Simulation summary

r2SCAN+rVV10 predicts that polar orthorhombic ZrO2 (space group 29) with cation-site Ga at 6.25% and compensating O vacancies on 1.56% of the O sublattice (Zr30Ga2O63 SQS supercell, one configuration, matched to the polar phase's (001) plane at +3% biaxial strain, own lowest-energy orientation) has a mean Bader charge of Ga of 1.99 e, a mean Bader charge of Zr of 2.69 e and a mean Bader charge of O of -1.34 e.